{"formula": "hexagonal CsPt₂Ag₃", "sg": "P6/mmm", "case": "(112̄1) slab", "xc": "GGA-PBE", "surface energy γ [J/m^2]": 0.39}
{"formula": "trigonal ScS₂", "sg": "P3̄m1", "case": "(101̄1) slab", "xc": "GGA-PBE", "surface energy γ [J/m^2]": 0.14}
{"formula": "hexagonal Nd₂ZrC₂Se", "sg": "P6₃/mmc", "case": "(101̄0) slab", "xc": "r²SCAN", "surface energy γ [J/m^2]": 1.15}
{"formula": "tetragonal TiPtAu", "sg": "P4/nmm", "case": "(111) slab", "xc": "r²SCAN", "surface energy γ [J/m^2]": 1.61}
{"formula": "tetragonal Yb₄Sb₂O", "sg": "I4/mmm", "case": "(101) slab", "xc": "r²SCAN+rVV10", "surface energy γ [J/m^2]": 1.27}
{"formula": "tetragonal CsPtGe₃", "sg": "I4mm", "case": "(103) slab", "xc": "r²SCAN+rVV10", "surface energy γ [J/m^2]": 0.48}
{"formula": "Rh3In6Sn", "sg": "R-3m", "case": "(11-20) surface, another cut", "xc": "r²SCAN", "surface energy γ [J/m^2]": 0.97}
{"formula": "rhombohedral Na₂Cd₃Cl₈", "sg": "R3̄m", "case": "(0001) slab", "xc": "r²SCAN+rVV10", "surface energy γ [J/m^2]": 0.27}
{"formula": "monoclinic AlWO₄", "sg": "C2/m", "case": "(201̄) slab", "xc": "r²SCAN", "surface energy γ [J/m^2]": 1.00}
{"formula": "Ba3MgTe2S3", "sg": "P63/mcm", "case": "(21-30) surface", "xc": "r²SCAN+rVV10", "surface energy γ [J/m^2]": 0.46}
{"formula": "WOSe3", "sg": "C2/c", "case": "(021) surface", "xc": "r²SCAN+rVV10", "remark": "may be polar", "surface energy γ [J/m^2]": 0.25}
{"formula": "hexagonal Pd₉P", "sg": "P6̄2m", "case": "(112̄1) slab", "xc": "r²SCAN", "surface energy γ [J/m^2]": 1.53}
{"formula": "tetragonal Er₃Pt₂", "sg": "I4/mcm", "case": "(100) slab", "xc": "r²SCAN", "surface energy γ [J/m^2]": 1.26}
{"formula": "cubic KAcTe₂", "sg": "Fm3̄m", "case": "(331) slab", "xc": "r²SCAN+rVV10", "surface energy γ [J/m^2]": 0.45}
{"formula": "cubic Pr₄MgNi", "sg": "F4̄3m", "case": "(111) slab, alternative termination, non-spin-polarized", "xc": "r²SCAN", "surface energy γ [J/m^2]": 0.96}
{"formula": "B33 HfPt", "sg": "Cmcm", "case": "(111) slab", "xc": "GGA-PBE", "surface energy γ [J/m^2]": 1.54}
{"formula": "Sr2PdO3", "sg": "Immm", "case": "(001) surface", "xc": "r²SCAN+rVV10", "surface energy γ [J/m^2]": 0.89}
{"formula": "cotunnite-type CaH₂", "sg": "Pnma", "case": "(100) slab", "xc": "r²SCAN+rVV10", "surface energy γ [J/m^2]": 0.73}
{"formula": "orthorhombic SrAuIn", "sg": "Pnma", "case": "(101) slab", "xc": "r²SCAN+rVV10", "surface energy γ [J/m^2]": 0.76}
{"formula": "monoclinic BeW₂S₇", "sg": "C2", "case": "(111̄) slab", "xc": "r²SCAN+rVV10", "remark": "may be polar", "surface energy γ [J/m^2]": 0.21}
{"formula": "B2 AuZn", "sg": "Pm3̄m", "case": "(211) slab", "xc": "r²SCAN", "surface energy γ [J/m^2]": 0.91}
{"formula": "PbCe2N2", "sg": "I4/mmm", "case": "(001) surface", "xc": "r²SCAN", "surface energy γ [J/m^2]": 0.86}
{"formula": "γ′-Ni₃Al", "case": "(100) slab", "xc": "GGA-PBE", "surface energy γ [J/m^2]": 2.16}
{"formula": "cubic LiRuGa₂", "sg": "Fm3̄m", "case": "(111) slab, another cut of the same face", "xc": "r²SCAN+rVV10", "surface energy γ [J/m^2]": 1.24}